First-principles data

MACE-MPA-0 (machine-learned potential) run on orthorhombic C8 Ta5 Ti3 (#21), point defect Mg_Ti (site 2 of 2), 1 in 6 finished: substitution energy E_sub = 2.58 eV
rev-vdW-DF2 run on BiIn3Sb2Te9 (Cm) (remark: doubtful: it includes the strain energy of another functional's geometry) finished: formation energy = -0.19 eV atom⁻¹
r²SCAN+SOC run on monoclinic Ir1 La3 Pt2 (#12), point defect Ag_Pt (site 2 of 2), 1 in 12 (remark: doubtful: it includes the strain energy of another functional's geometry) finished: substitution energy E_sub = 2.12 eV
PET-MAD-S 1.6 (machine-learned potential) run on ZrNi6Si4 (P-6m2), Sn substituting for Si (6-fold site), 1 in 12 finished: substitution energy E_sub = 1.85 eV
r²SCAN+D3(BJ) run on stibnite Sb2S3 (Pnma), Ca substituting for Sb (3-fold site), 1 in 16 finished: a = 11.41 Å, unit-cell edge length b = 3.839 Å, c lattice constant = 11.06 Å, avg. dopant–NN distance (3 neighbors) = 2.837 Å, ΔV_atom/V_atom = -1.527 %
hybrid DFT (HSE06) run on tetragonal In4 Sc1 Y3 (#123) finished: DOS near E_F (about ±0.4 eV) = 0.477 states/eV per atom
r²SCAN+rVV10 run on trigonal ordered Hf₁.₅Zr₃Ti₁.₅FeSe₂ (#157) finished: DOS near E_F (about ±0.4 eV) = 0.716 states/eV per atom, Hf₃Zr₃FeSe₂–Zr₃Ti₃FeSe₂ mixing energy (P31m endmembers as reference) = 31.81 meV per atom
rev-vdW-DF2 run on monoclinic ordered Sn₀.₅Ge₀.₅Se₀.₆₂₅Te₀.₃₇₅ (#6), 2D form, 1 layer finished: formation energy = -0.21 eV atom⁻¹
N12 run on hexagonal Fe2 Mn1 Ni1 (#187), neutral point defect V_Mn, 36-atom cell, from the pure elements (remark: doubtful: it includes the strain energy of another functional's geometry) finished: ΔE_f = 1.79 eV
DFT (PBEsol) run on monoclinic K1 Li1 Te2 Zn1 (#12) finished: direction-averaged hole mass m_h (harmonic mean) = 0.378 m_e, isotropic shear modulus μ (Hill approximation) = 10.04 GPa, polycrystalline Young's modulus (Hill) = 26.22 GPa, Poisson's ratio (Hill) = 0.305, longitudinal sound speed in the polycrystalline material = 2.908 km/s
HISS+SOC run on monoclinic YS₂ (yttrium disulfide) (#12), (010) slab, 8.5 Å film (remark: doubtful: it includes the strain energy of another functional's geometry) finished: specific surface energy = 0.75 J/m2
PET-OMat-S (machine-learned potential) run on Ti2CoIrGe2 (Pmc21) finished: volume per atom = 14.7 Å³/atom